Computed values

Formula	Space group	Functional	Intrinsic Seebeck coefficient along the a axis at 300 K [μV/K]	Intrinsic Seebeck coefficient along the a axis at 600 K [μV/K]	Intrinsic Seebeck coefficient along the a axis at 900 K [μV/K]	Intrinsic Seebeck coefficient along the b axis at 300 K [μV/K]	Intrinsic Seebeck coefficient along the b axis at 600 K [μV/K]	Intrinsic Seebeck coefficient along the b axis at 900 K [μV/K]
BaPb	Cmcm, No. 63	HSE06 + SOC	3	8	15	-34	-69	-101